monoclinic HfO2(-111) bearing 2.3 terminal and 2.3 bridging OH groups per nm², after uptake of 6.1 HF per nm², in-plane supercell area: 1.31 nm2
functional: r²SCAN+rVV10
remark: a rebuilt layer, which a real surface needn't reach; from a provisional projection
average O-Hf back-bond ICOHP before surface modification (bonds that stay intact, surface O that receives 1 added H): -4.67 eV
⟨ICOHP⟩ of intact O–Hf backbonds, after modification, surface O with 1 added H: -3.41 eV